| Formula | Space group | Case | Method | Surface energy per unit area [J/m²] |
|---|---|---|---|---|
| TiAl3-type InPd₃ | #139 | (112)-oriented surface | r2SCAN+rVV10 | 1.6 |